{"formula": "triclinic BaCr2(P2O7)2", "sg": "P-1", "case": "temperature: 600, mass of: Ba, mass: 24.0", "xc": "Boltzmann equation in r2SCAN+U, with Ba's mass set to 24", "remark": "without scattering by spins", "mean lattice thermal conductivity at 600 K by the Boltzmann equation in r2SCAN+U, with one element's mass changed [W/(m K)]": 3.65, "lattice thermal conductivity in its best direction at 600 K by the Boltzmann equation in r2SCAN+U, with one element's mass changed [W/(m K)]": 3.92, "lattice thermal conductivity in its worst direction at 600 K by the Boltzmann equation in r2SCAN+U, with one element's mass changed [W/(m K)]": 3.41, "ratio of the best direction's lattice thermal conductivity to the worst's at 600 K by the Boltzmann equation in r2SCAN+U, with one element's mass changed": 1.15, "mean lattice thermal conductivity with one isotope of each element at 600 K by the Boltzmann equation in r2SCAN+U, with one element's mass changed [W/(m K)]": 3.65, "lattice thermal conductivity along a at 600 K by the Boltzmann equation in r2SCAN+U, with one element's mass changed [W/(m K)]": 3.83}